DFT results

r2SCAN+rVV10 run on wurtzite AlN alloyed with Mg and Ti at 8.33% and 8.33% of the cation sites, respectively, (0001) film, biaxial strain ε = +1%, one quasi-random cation arrangement in an Al40Mg4Ti4N48 cell finished: mean Born effective charge of N (perpendicular to c) = -2.59 e, mean Born effective charge of N (along c) = -2.80 e
GGA-PBEsol run on half-Heusler LiInSn, r2SCAN-optimized geometry finished: product ρλ of resistivity and mean free path (constant mean free path) = 81.9 ×10⁻¹⁶ Ω m²
rev-vdW-DF2//r2SCAN+rVV10 run on bare C54-TiSi2(001), reaction [C6H6N]* + HfCl4 → Cl* + [C6H6N]HfCl3 at a full inhibitor layer of aniline (bound by aniline → C6H6N* + H*; 4.5 per nm²), less one molecule per cell,, 1.57 nm² cell (remark: not checked against measurements; from a constrained structure, not a true saddle; the products lie above the transition state; the slab has a lower form) finished: transition-state energy (relative to the separated reactants) = -0.13 eV
PBEsol ΔSCF on r2SCAN+rVV10 geometries run on hydroxylated α-Al2O3(0001) surface with 15.3 bridging OH groups per nm², C atom (in a molecule with no bond to the surface; bonded to H and 2 O) of intact adsorbed HCOOH, θ = 0.73 nm⁻² (remark: less sure, as electrons probably drifted into a level that the hole pulls down) finished: core-level C 1s binding energy (from the vacuum level of the adsorbate-free surface, calibrated to one measured line) = 293.44 eV
LAK + Boltzmann transport with a constant mean free path run on Ag5Pb2O6 (P-31m), r2SCAN structure (remark: the same calculation in r2SCAN missed its lab check) finished: ordinary weak-field Hall coefficient at 295 K (negative if electron-like) (field along a) = -7.13 ×10⁻¹⁰ m³/C, ordinary weak-field Hall coefficient at 295 K (negative if electron-like) (field along c) = -12.7 ×10⁻¹⁰ m³/C, ordinary weak-field Hall coefficient at 295 K (negative if electron-like) (averaged over directions) = -9.00 ×10⁻¹⁰ m³/C
HSE run on zinc-blende AlP (F-43m), W on Al's site (remark: spin-orbit coupling matters here, and is left out; less sure for a partly filled d or f shell; a charge may not be stable) finished: transition level above valence band (+2/+1) = 0.04 eV, transition level below conduction band (+2/+1) = 2.25 eV, transition level above valence band (0/-1) = 2.24 eV, transition level below conduction band (0/-1) = 0.04 eV
r2SCAN+rVV10 run on Cu_4 cluster on α-cristobalite SiO2(101) (2.4 OSiMe3/nm², 2.4 OH/nm²), lowest-energy isomer identified, without surface reaction (remark: this method missed its lab check; may include a change of the surface itself; an atom lies within the surface) finished: energy per atom relative to the bulk metal = 1.94 eV, binding energy per atom against free atoms (positive if bound) = 2.20 eV, energy to split into adsorbed clusters of 2 and 2 atoms = 0.87 eV
LAK on r2SCAN geometries run on amorphous form of InGaZnO4, O atom (bonded to 2 In and 2 Zn; 3.32 Å from the defect) at interstitial H (charge +1; as a hydroxyl; nearest metals Ga at 2.4 Å, Ga at 2.5 Å, Zn at 2.7 Å, Ga at 3.0 Å and Ga at 3.1 Å) (remark: such values missed their lab check; a learned potential made the glass) finished: quadrupole coupling C_Q of ¹⁷O = 2.22 MHz